r2SCAN+rVV10 gives a surface Ti atom (bonded to 8 Si, and to P of the adsorbate; level with the adsorbate-free surface's top heavy atom) beside reacted PCl3 (split into P (on Si and Ti) and 3 × Cl (on Ti)) on bare C54-TiSi2(001) (coverage 0.64 per nm²) (remark: the thin slab distorts; the surface is metastable, as it has a lower form; other products may be lower) a shortest bond length Ti-Si of 2.53 Å, a longest bond length Ti-Si of 2.93 Å and a bond length Ti-P (to the adsorbate) of 2.63 Å.